formula & case & method & remark & a-axis length [angstrom] \\
\hline
zinc blende Zn$_{0.67}$Mg$_{0.33}$O doped with Al on 12.5% of cation sites, charge-compensated by cation vacancies on 6.25% of cation sites & fully relaxed, single Zn$_{23}$Mg$_{16}$Al$_6$O$_{48}$ SQS & LDA & not checked against measurements & 4.472 \\
zinc-blende-type AlN alloyed with Ga and La at cation fractions of 12.5% and 12.5%, respectively & fully relaxed, single Al$_{36}$Ga$_6$La$_6$N$_{48}$ SQS & r2SCAN+rVV10 & not checked against measurements & 4.524 \\
rock-salt ZnO co-doped with 4.17 at.% Na and 4.17 at.% B (cation basis) & fully relaxed, single Zn$_{44}$Na$_2$B$_2$O$_{48}$ SQS & GGA-PBEsol & not checked against measurements & 4.283 \\